Calculated properties

formula	symmetry	functional	formation energy [eV per atom]
BaMgZnSe3	Cmcm	r2SCAN+rVV10	-1.55
CeTeCl	Pnma	r2SCAN+rVV10	-2.23
Ti3Cd2B4	Immm	r2SCAN meta-GGA	-0.68
Bi4GeS7	P-3m1	HSE06+D3	-0.35
NaYMnWO6	P21	HSE06 hybrid DFT	-2.55
Cs2PbC14Bi6	P6/m	r2SCAN+rVV10	-0.05
Ca4PoSe3	R-3m	r2SCAN meta-GGA	-2.13
CuGaSiSe4	I-4	HSE06 hybrid DFT	-0.55
lead fluorosilicate (PbSiF6)	R-3m	r2SCAN+rVV10	-3.20
Ta5CN4	R-3m	r2SCAN meta-GGA	-1.18
Zn3FeO4	Pmn21	r2SCAN+U	-1.61
SrMgBeN2	P-1	HSE06 hybrid DFT	-0.80
Pd12Cu6Al	R-3	r2SCAN meta-GGA	-0.19
PbAu8In7Se16	P-4	HSEsol	-0.39
Sc6GeTe5	C2/m	r2SCAN+rVV10	-1.31
Zr16C8Te7I	P-6m2	r2SCAN meta-GGA	-1.02
Sr16Ti6IrNbO32	P-1	r2SCANh	-3.21
AgSc3S4Cl2	C2/m	r2SCAN meta-GGA	-1.94
CuNi2Se6	P21/c	r2SCAN meta-GGA	-0.26
Cs2AgAsTe4	Fddd	r2SCAN+rVV10	-0.54
zinc hydride (ZnH2)	I-42d	r2SCAN+rVV10	0.08
wurtz-stannite Li2CdGeO4	-	r2SCAN meta-GGA	-1.94
ZrRu6AlC2	P4/mmm	r2SCAN meta-GGA	-0.23
Gd3Si2O8Br	Ima2	r2SCAN meta-GGA	-3.39
Ni6Cu3InGa2	P-3m1	r2SCAN meta-GGA	-0.15
K2BiTeS	P-1	r2SCAN+rVV10	-0.89
Sr5Ru3H16	R3m	r2SCAN meta-GGA	-0.62
Hf4C2O	C2/m	r2SCAN meta-GGA	-1.41
Pb4Ho3LuO14	R-3m	r2SCAN meta-GGA	-2.30
PbMo3O6(PO4)2	P21/m	r2SCAN+U	-2.13
BaZn(PO4)F	P21/c	r2SCAN meta-GGA	-2.80
LuBiS3	P213	r2SCAN+rVV10	-1.32